Relaxed structures from a DFT study of B on C's site next to Ge on Si's site in SiC (P63mc)

They can include metastable forms and reference structures, such as a clean host or a free molecule. Learned potentials proposed many of the starting structures, and made any amorphous part.

A periodic cell (BC199GeSi199, net moment 1 μB), relaxed in DD-r2SCAN (15.1% exact exchange):
400
Lattice="15.3472 0 0 -7.6736 13.291 0 0 0 20.0951" pbc="T T T"
Si 6.137 0 -0.001
Si 9.206 -0.001 0
Si -3.07 10.633 -0.002
Si -0.001 10.632 -0.001
Si 3.068 10.631 -0.002
B 13.728 2.659 1.834
C 3.067 0.005 1.885
C 6.134 -0.001 1.884
C 1.613 2.702 1.859
C 4.619 2.663 1.881
C 7.661 2.658 1.883
C 10.692 2.653 1.883
C 0.026 5.336 1.885
C 3.087 5.332 1.881
C 6.145 5.32 1.882
C 9.211 5.316 1.884
C 12.277 5.308 1.88
C -1.532 7.972 1.884
C 1.541 7.98 1.883
C 4.609 7.978 1.883
C 7.676 7.975 1.883
C 10.743 7.971 1.882
C -3.071 10.632 1.884
C -0.004 10.63 1.884
C 3.062 10.623 1.883
C 6.135 10.627 1.883
C 9.208 10.627 1.881
C 7.662 13.239 1.857
C 1.524 13.285 1.885
C 4.578 13.259 1.885
Si 12.207 1.742 2.535
Si 3.096 1.781 2.513
Si 6.139 1.772 2.513
Si 9.184 1.768 2.513
Si 4.614 4.435 2.511
Si 7.675 4.429 2.512
Si 10.74 4.418 2.516
Si 1.563 4.452 2.515
Si -3.065 7.092 2.517
Si 0.012 7.102 2.515
Si 3.078 7.097 2.512
Si 6.142 7.09 2.511
Si 9.208 7.085 2.512
Si -4.601 9.745 2.514
Si -1.536 9.747 2.513
Si 1.532 9.746 2.513
Si 4.602 9.745 2.512
Si 7.671 9.745 2.512
Si -6.133 12.4 2.515
Si -3.072 12.405 2.513
Si -0.007 12.401 2.513
Si 3.054 12.389 2.513
Si 6.122 12.397 2.514
Ge 0.049 1.796 2.55
Si -1.497 4.491 2.557
C 3.071 1.775 4.405
C 6.137 1.772 4.404
C 9.199 1.77 4.405
C 12.255 1.76 4.432
C -1.527 4.446 4.43
C 1.54 4.433 4.408
C 4.607 4.432 4.403
C 7.674 4.43 4.403
C 10.744 4.426 4.407
C -3.07 7.088 4.404
C 0.003 7.091 4.405
C 3.072 7.091 4.403
C 6.14 7.09 4.402
C 9.208 7.088 4.403
C -4.605 9.746 4.403
C -1.537 9.746 4.403
C 1.533 9.746 4.404
C 4.603 9.748 4.403
C 7.672 9.748 4.403
C -6.141 12.407 4.404
C -3.073 12.405 4.403
C -0.005 12.403 4.403
C 3.062 12.4 4.405
C 6.136 12.409 4.407
C 0.014 1.773 4.493
Si 3.068 0.002 5.025
Si 6.136 0 5.025
Si 4.606 2.661 5.027
Si 7.67 2.658 5.026
Si 10.733 2.653 5.036
Si 13.797 2.656 5.038
Si 0.01 5.322 5.04
Si 3.075 5.32 5.027
Si 6.141 5.318 5.024
Si 9.209 5.315 5.025
Si 12.273 5.318 5.034
Si -1.534 7.974 5.026
Si 1.537 7.976 5.027
Si 4.606 7.976 5.025
Si 7.674 7.975 5.024
Si 10.741 7.974 5.025
Si -3.071 10.633 5.025
Si -0.002 10.632 5.025
Si 3.067 10.631 5.026
Si 6.137 10.634 5.025
Si 9.206 10.632 5.025
Si 1.53 13.289 5.025
Si 4.594 13.286 5.036
Si 7.671 13.283 5.046
Si 1.548 2.667 5.053
C 3.068 0.001 6.909
C 6.137 0 6.908
C 9.206 -0.001 6.91
C 1.542 2.664 6.928
C 4.604 2.66 6.911
C 7.671 2.659 6.91
C 10.736 2.659 6.918
C 13.806 2.66 6.92
C 0.004 5.319 6.918
C 3.072 5.319 6.911
C 6.14 5.317 6.909
C 9.207 5.317 6.909
C 12.275 5.317 6.915
C -4.605 7.975 6.908
C -1.535 7.974 6.909
C 1.536 7.975 6.91
C 4.605 7.975 6.909
C 7.674 7.975 6.908
C -6.14 10.633 6.909
C -3.071 10.633 6.908
C -0.001 10.632 6.908
C 3.068 10.632 6.91
C 6.138 10.632 6.91
C 4.601 13.286 6.918
C 7.672 13.285 6.924
Si 1.535 0.886 7.544
Si 4.604 0.887 7.538
Si 7.672 0.886 7.537
Si 10.74 0.885 7.541
Si 13.809 0.885 7.544
Si -0.001 3.545 7.544
Si 3.074 3.549 7.547
Si 6.139 3.545 7.538
Si 9.204 3.545 7.541
Si 12.272 3.545 7.545
Si -1.535 6.203 7.54
Si 1.538 6.204 7.542
Si 4.606 6.204 7.538
Si 7.674 6.203 7.537
Si 10.741 6.203 7.54
Si -3.07 8.861 7.537
Si 0 8.861 7.537
Si 3.07 8.861 7.538
Si 6.139 8.861 7.537
Si 9.208 8.861 7.537
Si -4.605 11.519 7.537
Si -1.536 11.519 7.537
Si 1.534 11.518 7.537
Si 4.603 11.516 7.541
Si 7.672 11.515 7.544
C 1.535 0.886 9.431
C 4.604 0.887 9.427
C 7.672 0.886 9.427
C 10.741 0.886 9.429
C 13.811 0.886 9.431
C -0.001 3.545 9.431
C 3.072 3.547 9.433
C 6.138 3.545 9.428
C 9.206 3.546 9.43
C 12.275 3.545 9.432
C -1.535 6.203 9.428
C 1.536 6.203 9.43
C 4.605 6.204 9.428
C 7.673 6.203 9.427
C 10.741 6.203 9.428
C -3.07 8.861 9.426
C 0 8.861 9.427
C 3.07 8.86 9.427
C 6.139 8.861 9.427
C 9.208 8.861 9.426
C -4.605 11.519 9.427
C -1.535 11.519 9.426
C 1.534 11.518 9.427
C 4.604 11.517 9.43
C 7.673 11.517 9.431
Si -0.001 -0.001 10.049
Si 3.07 0 10.048
Si 6.138 0 10.048
Si 9.207 -0.001 10.048
Si 12.276 -0.001 10.049
Si -1.536 2.659 10.05
Si 1.535 2.659 10.05
Si 4.605 2.659 10.05
Si 7.672 2.659 10.048
Si 10.74 2.658 10.049
Si -3.071 5.317 10.049
Si 0 5.317 10.049
Si 6.139 5.317 10.048
Si 9.207 5.317 10.049
Si -4.605 7.975 10.048
Si -1.535 7.975 10.047
Si 1.535 7.975 10.049
Si 4.604 7.975 10.048
Si 7.673 7.975 10.048
Si -6.139 10.632 10.049
Si -3.07 10.633 10.047
Si -0.001 10.633 10.048
Si 3.069 10.632 10.048
Si 3.071 5.318 10.051
Si 6.138 10.631 10.05
C 0 -0.001 11.931
C 3.07 0 11.931
C 6.138 0 11.931
C 9.206 -0.001 11.93
C 12.276 -0.001 11.931
C -1.535 2.658 11.931
C 1.535 2.659 11.932
C 4.605 2.658 11.932
C 7.672 2.658 11.931
C 10.741 2.658 11.931
C -3.07 5.318 11.931
C 0 5.318 11.931
C 3.07 5.318 11.933
C 6.139 5.317 11.932
C 9.207 5.317 11.932
C -4.605 7.975 11.931
C -1.535 7.976 11.93
C 1.535 7.976 11.931
C 4.604 7.975 11.932
C 7.673 7.975 11.931
C -6.139 10.632 11.931
C -3.07 10.633 11.931
C -0.001 10.633 11.931
C 3.068 10.632 11.931
C 6.138 10.632 11.932
Si 0 1.772 12.558
Si 3.07 1.772 12.558
Si 6.139 1.772 12.56
Si 9.206 1.771 12.558
Si 12.276 1.772 12.558
Si -1.535 4.431 12.558
Si 1.535 4.431 12.559
Si 4.605 4.431 12.56
Si 7.673 4.43 12.56
Si 10.742 4.431 12.558
Si -3.07 7.09 12.558
Si 0 7.09 12.558
Si 3.069 7.09 12.56
Si 6.139 7.089 12.56
Si 9.208 7.089 12.56
Si -4.604 9.747 12.56
Si -1.535 9.747 12.56
Si 1.534 9.747 12.56
Si 4.603 9.747 12.56
Si 7.673 9.747 12.56
Si -6.138 12.405 12.558
Si -3.07 12.405 12.56
Si -0.001 12.405 12.56
Si 3.067 12.404 12.558
Si 6.138 12.405 12.559
C 0.001 1.772 14.445
C 3.071 1.771 14.446
C 6.139 1.771 14.449
C 9.205 1.77 14.446
C 12.276 1.772 14.445
C -1.535 4.432 14.445
C 1.535 4.431 14.447
C 4.605 4.431 14.449
C 7.674 4.43 14.449
C 10.742 4.431 14.447
C -3.07 7.091 14.446
C 0 7.091 14.446
C 3.069 7.09 14.449
C 6.139 7.089 14.449
C 9.208 7.089 14.449
C -4.604 9.747 14.449
C -1.535 9.747 14.449
C 1.534 9.747 14.449
C 4.603 9.747 14.449
C 7.674 9.747 14.449
C -6.137 12.404 14.446
C -3.069 12.405 14.449
C -0.001 12.404 14.449
C 3.066 12.404 14.446
C 6.138 12.405 14.447
Si 0.002 -0.001 15.064
Si 3.07 0 15.069
Si 6.138 0 15.07
Si 9.207 -0.001 15.069
Si 12.274 -0.001 15.064
Si -1.535 2.659 15.063
Si 1.537 2.658 15.064
Si 4.605 2.658 15.068
Si 7.673 2.658 15.069
Si 10.74 2.656 15.063
Si -3.069 5.319 15.063
Si 0 5.319 15.064
Si 3.07 5.318 15.068
Si 6.139 5.317 15.07
Si 9.209 5.316 15.069
Si -4.604 7.975 15.069
Si -1.535 7.976 15.069
Si 1.534 7.976 15.069
Si 4.604 7.975 15.07
Si 7.674 7.975 15.07
Si -6.138 10.633 15.069
Si -3.07 10.633 15.07
Si -0.001 10.633 15.071
Si 3.068 10.633 15.07
Si 6.138 10.633 15.068
C -1.536 2.659 16.944
C 1.54 2.658 16.943
C 10.736 2.655 16.942
C -3.07 5.322 16.942
C 0.001 5.321 16.944
C -7.67 13.289 16.944
C 4.598 13.288 16.943
C 3.07 0 16.953
C 6.138 0 16.955
C 9.206 -0.001 16.953
C 4.606 2.658 16.951
C 7.672 2.658 16.952
C 3.071 5.319 16.951
C 6.14 5.317 16.953
C 9.209 5.317 16.953
C -4.604 7.975 16.954
C -1.535 7.975 16.954
C 1.535 7.976 16.953
C 4.605 7.976 16.953
C 7.674 7.975 16.954
C -6.138 10.632 16.952
C -3.07 10.633 16.955
C -0.001 10.633 16.955
C 3.068 10.632 16.953
C 6.138 10.633 16.951
Si 1.534 0.888 17.577
Si 4.604 0.887 17.582
Si 7.673 0.886 17.583
Si 10.742 0.886 17.579
Si 13.81 0.878 17.562
Si 0.007 3.549 17.563
Si 3.073 3.547 17.575
Si 6.14 3.545 17.581
Si 9.207 3.544 17.58
Si 12.267 3.548 17.559
Si -1.534 6.201 17.578
Si 1.536 6.203 17.58
Si 4.606 6.204 17.581
Si 7.675 6.203 17.582
Si 10.744 6.202 17.58
Si -3.069 8.861 17.582
Si 0 8.86 17.582
Si 3.07 8.861 17.582
Si 6.139 8.861 17.581
Si 9.209 8.861 17.581
Si -4.604 11.52 17.582
Si -1.535 11.519 17.583
Si 1.534 11.519 17.583
Si 4.603 11.519 17.58
Si 7.673 11.517 17.576
C 13.808 0.867 19.437
C 0.014 3.552 19.438
C 12.253 3.553 19.43
C 1.533 0.89 19.471
C 4.603 0.888 19.473
C 7.671 0.886 19.473
C 10.74 0.885 19.471
C 6.14 3.546 19.47
C 9.204 3.544 19.47
C 3.079 3.55 19.462
C -1.533 6.2 19.471
C 1.538 6.204 19.471
C 4.608 6.206 19.471
C 7.676 6.203 19.472
C 10.745 6.203 19.472
C -3.068 8.86 19.474
C 0 8.86 19.473
C 3.07 8.86 19.472
C 6.141 8.861 19.472
C 9.21 8.86 19.472
C -4.605 11.52 19.473
C -1.536 11.519 19.474
C 1.533 11.518 19.473
C 4.602 11.517 19.471
C 7.674 11.514 19.465
Si 13.803 2.662 20.017
Si 3.067 0.003 20.093
Si 12.275 0 20.093
Si 1.542 2.669 20.076
Si 4.608 2.661 20.091
Si 7.671 2.658 20.093
Si 10.739 2.657 20.091
Si 0.003 5.312 20.087
Si 3.075 5.32 20.09
Si 6.142 5.318 20.092
Si 9.21 5.315 20.093
Si 12.28 5.308 20.083
Si -4.603 7.973 20.091
Si -1.534 7.972 20.092
Si 1.537 7.975 20.092
Si 4.606 7.976 20.093
Si 7.675 7.975 20.093
Si -6.139 10.633 20.09
Si 6.137 10.633 20.092
Si 7.667 13.29 20.074

A periodic cell (BC199GeSi199, charge -1), relaxed in DD-r2SCAN (15.1% exact exchange):
400
Lattice="15.3472 0 0 -7.6736 13.291 0 0 0 20.0951" pbc="T T T"
Si 3.064 0.004 0.005
Si 6.138 0.002 0.001
Si 9.208 0.002 0.001
Si 12.282 0.004 0.004
Si 4.605 2.659 -0.002
Si 7.673 2.659 -0.001
Si 10.741 2.659 -0.002
Si 0 5.313 0.002
Si 3.072 5.318 -0.001
Si 6.139 5.317 -0.002
Si 9.207 5.317 -0.002
Si 12.274 5.318 -0.001
Si -1.536 7.975 0.001
Si 1.535 7.975 0.001
Si 4.605 7.975 0
Si 7.673 7.977 -0.001
Si 10.741 7.975 0
Si -3.073 10.635 0.002
Si 0 10.634 0.001
Si 3.072 10.635 0.002
Si 6.143 10.634 0.003
Si 9.203 10.634 0.003
C 3.102 -0.001 1.887
C 6.148 0 1.884
C 9.198 0 1.884
C 12.244 -0.001 1.887
C 1.601 2.713 1.863
C 4.616 2.661 1.883
C 7.673 2.66 1.883
C 10.73 2.661 1.883
C 13.745 2.713 1.862
C -3.079 5.331 1.883
C 0 5.319 1.886
C 3.079 5.331 1.883
C 6.14 5.318 1.883
C 9.206 5.317 1.883
C -4.6 7.968 1.884
C -1.535 7.975 1.885
C 1.534 7.975 1.885
C 4.599 7.968 1.884
C 7.673 7.972 1.884
C -6.119 10.599 1.885
C -3.066 10.631 1.886
C 0 10.633 1.885
C 3.065 10.631 1.886
C 6.117 10.598 1.885
B 7.673 13.239 1.869
Ge 0 1.78 2.515
Si 3.079 1.773 2.508
Si 6.142 1.773 2.51
Si 9.204 1.772 2.51
Si 12.267 1.773 2.508
Si -1.55 4.443 2.508
Si 1.55 4.443 2.509
Si 4.606 4.432 2.51
Si 7.673 4.431 2.51
Si 10.74 4.432 2.51
Si -3.073 7.091 2.511
Si 0 7.088 2.512
Si 3.072 7.091 2.511
Si 6.138 7.09 2.51
Si 9.208 7.09 2.51
Si -4.601 9.735 2.511
Si -1.535 9.747 2.512
Si 1.534 9.747 2.512
Si 4.6 9.735 2.511
Si 7.673 9.751 2.51
Si -6.113 12.381 2.52
Si -3.061 12.408 2.511
Si -0.001 12.406 2.512
Si 3.059 12.408 2.511
Si 6.112 12.381 2.52
C 3.068 1.772 4.406
C 6.139 1.772 4.403
C 9.207 1.772 4.403
C 12.279 1.772 4.406
C -1.538 4.433 4.404
C 1.537 4.433 4.404
C 4.604 4.431 4.403
C 7.673 4.43 4.402
C 10.742 4.431 4.403
C -3.07 7.089 4.404
C 0 7.089 4.404
C 3.069 7.089 4.404
C 6.138 7.089 4.403
C 9.208 7.089 4.403
C -4.601 9.743 4.405
C -1.534 9.746 4.404
C 1.533 9.746 4.404
C 4.6 9.742 4.405
C 7.673 9.749 4.406
C -6.121 12.395 4.429
C -3.065 12.405 4.405
C -0.001 12.405 4.404
C 3.064 12.404 4.405
C 6.12 12.394 4.429
C 0 1.789 4.491
Si 6.139 0 5.023
Si 9.208 0 5.023
Si -1.537 2.663 5.041
Si 1.536 2.663 5.041
Si 4.601 2.657 5.022
Si 7.673 2.658 5.022
Si 10.745 2.657 5.022
Si -3.07 5.316 5.023
Si 0 5.314 5.021
Si 3.069 5.316 5.023
Si 6.138 5.317 5.022
Si 9.208 5.317 5.022
Si -4.604 7.975 5.023
Si -1.535 7.974 5.022
Si 1.534 7.974 5.022
Si 4.603 7.975 5.023
Si 7.673 7.979 5.021
Si -6.135 10.633 5.028
Si -3.07 10.633 5.022
Si 0 10.633 5.023
Si 3.069 10.633 5.022
Si 6.134 10.633 5.028
Si -4.603 13.288 5.028
Si 4.602 13.288 5.028
Si 7.673 13.284 5.02
C 3.073 0.002 6.916
C 6.139 0.001 6.91
C 9.207 0.001 6.91
C 12.273 0.002 6.916
C 1.542 2.663 6.925
C 4.605 2.659 6.91
C 7.673 2.659 6.908
C 10.741 2.659 6.91
C 13.804 2.663 6.925
C 0 5.316 6.909
C 3.07 5.317 6.91
C 6.138 5.316 6.908
C 9.207 5.316 6.908
C 12.276 5.317 6.91
C -4.605 7.974 6.91
C -1.535 7.975 6.909
C 1.534 7.975 6.909
C 4.604 7.974 6.91
C 7.673 7.974 6.909
C -3.07 10.633 6.909
C 0 10.633 6.909
C 3.069 10.633 6.909
C 6.138 10.628 6.916
C 9.208 10.628 6.916
C 7.673 13.286 6.917
Si 1.534 0.885 7.538
Si 4.604 0.887 7.538
Si 7.673 0.886 7.536
Si 10.742 0.887 7.538
Si 13.812 0.885 7.538
Si 0 3.544 7.54
Si 3.072 3.545 7.543
Si 6.138 3.544 7.535
Si 9.207 3.544 7.535
Si 12.274 3.545 7.543
Si -1.535 6.202 7.535
Si 1.534 6.202 7.535
Si 4.604 6.203 7.536
Si 7.673 6.203 7.535
Si 10.742 6.203 7.536
Si -3.07 8.861 7.535
Si 0 8.861 7.535
Si 3.069 8.861 7.535
Si 6.138 8.86 7.538
Si 9.207 8.86 7.538
Si -4.605 11.52 7.537
Si -1.536 11.52 7.535
Si 1.535 11.519 7.535
Si 4.604 11.519 7.537
Si 7.673 11.518 7.539
C 1.535 0.886 9.43
C 4.605 0.888 9.43
C 7.673 0.887 9.427
C 10.741 0.887 9.429
C 13.811 0.886 9.43
C 0 3.545 9.431
C 3.072 3.546 9.432
C 6.139 3.545 9.427
C 9.207 3.545 9.427
C 12.274 3.546 9.432
C -1.535 6.203 9.427
C 1.535 6.203 9.427
C 4.604 6.203 9.427
C 7.673 6.202 9.427
C 10.742 6.203 9.427
C -3.07 8.861 9.427
C 0 8.861 9.427
C 3.069 8.861 9.427
C 6.138 8.859 9.429
C 9.208 8.859 9.429
C -4.604 11.519 9.429
C -1.535 11.52 9.427
C 1.534 11.519 9.427
C 4.603 11.519 9.429
C 7.673 11.517 9.431
Si -0.001 0 10.048
Si 3.069 0.001 10.048
Si 6.139 0.001 10.047
Si 9.207 0.001 10.047
Si 12.277 0 10.047
Si -1.536 2.658 10.048
Si 1.535 2.658 10.048
Si 4.605 2.659 10.049
Si 7.673 2.659 10.047
Si 10.741 2.659 10.049
Si -3.071 5.317 10.048
Si 0 5.317 10.048
Si 3.07 5.317 10.049
Si 6.138 5.316 10.047
Si 9.207 5.316 10.047
Si -4.605 7.974 10.047
Si -1.535 7.975 10.047
Si 1.534 7.975 10.047
Si 4.604 7.974 10.047
Si 7.673 7.974 10.048
Si -6.139 10.632 10.048
Si -3.07 10.633 10.047
Si 0 10.633 10.047
Si 3.069 10.633 10.047
Si 6.138 10.632 10.048
C -0.001 0 11.931
C 3.07 0 11.931
C 6.139 0 11.931
C 9.207 0 11.931
C 12.276 0 11.931
C -1.536 2.659 11.932
C 1.535 2.659 11.932
C 4.605 2.659 11.933
C 7.673 2.658 11.931
C 10.741 2.659 11.933
C -3.07 5.318 11.932
C 0 5.318 11.931
C 3.069 5.318 11.932
C 6.138 5.317 11.931
C 9.208 5.317 11.931
C -4.604 7.975 11.931
C -1.535 7.975 11.931
C 1.534 7.975 11.931
C 4.603 7.975 11.931
C 7.673 7.974 11.932
C -6.139 10.633 11.931
C -3.069 10.633 11.93
C 0 10.633 11.931
C 3.068 10.633 11.93
C 6.137 10.633 11.931
Si 0 1.773 12.559
Si 3.069 1.773 12.56
Si 6.139 1.772 12.56
Si 9.207 1.772 12.56
Si 12.277 1.772 12.56
Si -1.535 4.431 12.559
Si 1.534 4.431 12.559
Si 4.604 4.431 12.56
Si 7.673 4.431 12.56
Si 10.742 4.431 12.56
Si -3.07 7.089 12.56
Si 0 7.089 12.56
Si 3.069 7.089 12.56
Si 6.138 7.089 12.56
Si 9.208 7.089 12.56
Si -4.604 9.747 12.559
Si -1.535 9.747 12.56
Si 1.534 9.747 12.56
Si 4.603 9.747 12.559
Si 7.673 9.747 12.559
Si -6.139 12.406 12.559
Si -3.069 12.405 12.559
Si -0.001 12.405 12.56
Si 3.068 12.405 12.559
Si 6.138 12.405 12.559
C 0 1.773 14.446
C 3.069 1.773 14.447
C 6.139 1.772 14.449
C 9.207 1.772 14.449
C 12.277 1.773 14.447
C -1.535 4.433 14.447
C 1.534 4.433 14.447
C 4.604 4.431 14.449
C 7.673 4.431 14.449
C 10.742 4.431 14.449
C -3.069 7.09 14.449
C 0 7.09 14.45
C 3.068 7.09 14.449
C 6.138 7.089 14.449
C 9.208 7.089 14.449
C -4.603 9.747 14.446
C -1.535 9.747 14.45
C 1.534 9.747 14.45
C 4.601 9.746 14.446
C 7.673 9.747 14.447
C -6.139 12.405 14.446
C -3.068 12.405 14.447
C -0.001 12.405 14.449
C 3.067 12.404 14.447
C 6.137 12.405 14.446
Si -0.001 0.001 15.07
Si 3.07 -0.001 15.068
Si 6.138 0 15.071
Si 9.208 0 15.071
Si 12.276 -0.001 15.068
Si -1.535 2.66 15.068
Si 1.534 2.66 15.068
Si 4.604 2.658 15.07
Si 7.673 2.658 15.071
Si 10.742 2.658 15.07
Si -3.069 5.318 15.07
Si 0 5.317 15.071
Si 3.068 5.318 15.07
Si 6.138 5.317 15.071
Si 9.208 5.317 15.071
Si -4.604 7.976 15.071
Si -1.535 7.975 15.072
Si 1.534 7.975 15.072
Si 4.603 7.976 15.071
Si 7.673 7.976 15.071
Si -6.137 10.633 15.067
Si -3.07 10.633 15.071
Si 0 10.633 15.072
Si 3.069 10.633 15.071
Si 6.136 10.633 15.068
C -0.001 0 16.947
C 3.073 -0.001 16.946
C 12.273 -0.001 16.946
C -1.536 2.663 16.945
C 1.535 2.663 16.945
C -6.135 10.631 16.944
C 6.134 10.631 16.944
C 6.139 0 16.954
C 9.207 0 16.954
C 4.605 2.658 16.951
C 7.673 2.658 16.953
C 10.741 2.658 16.951
C -3.07 5.319 16.951
C 0 5.318 16.954
C 3.069 5.319 16.951
C 6.138 5.317 16.953
C 9.207 5.317 16.953
C -4.604 7.975 16.953
C -1.535 7.975 16.955
C 1.534 7.975 16.955
C 4.603 7.975 16.953
C 7.673 7.975 16.952
C -3.069 10.633 16.954
C 0 10.633 16.955
C 3.068 10.633 16.954
Si 1.539 0.89 17.575
Si 4.603 0.886 17.584
Si 7.673 0.886 17.584
Si 10.743 0.886 17.584
Si 13.807 0.89 17.575
Si 0 3.543 17.583
Si 3.071 3.546 17.58
Si 6.138 3.545 17.583
Si 9.208 3.545 17.583
Si 12.275 3.546 17.58
Si -1.535 6.202 17.584
Si 1.534 6.203 17.584
Si 4.604 6.204 17.583
Si 7.673 6.204 17.583
Si 10.742 6.204 17.583
Si -3.07 8.862 17.585
Si 0 8.861 17.585
Si 3.069 8.862 17.585
Si 6.138 8.862 17.583
Si 9.208 8.862 17.583
Si -4.607 11.521 17.584
Si -1.536 11.52 17.585
Si 1.535 11.52 17.585
Si 4.605 11.521 17.584
Si 7.673 11.511 17.573
C 1.548 0.895 19.445
C 13.798 0.895 19.445
C 7.673 11.498 19.439
C 4.606 0.887 19.472
C 7.673 0.887 19.472
C 10.74 0.887 19.472
C 0 3.544 19.472
C 6.14 3.546 19.471
C 9.206 3.546 19.471
C 3.077 3.551 19.463
C 12.269 3.551 19.463
C -1.536 6.203 19.473
C 1.535 6.203 19.473
C 4.605 6.204 19.471
C 7.673 6.203 19.472
C 10.741 6.204 19.47
C -3.07 8.861 19.474
C 0 8.861 19.474
C 3.069 8.861 19.474
C 6.137 8.858 19.471
C 9.209 8.858 19.47
C -4.606 11.52 19.473
C -1.535 11.52 19.474
C 1.534 11.519 19.474
C 4.604 11.52 19.473
Si 1.544 2.659 20.088
Si 13.802 2.658 20.088
Si 7.673 13.283 20.065
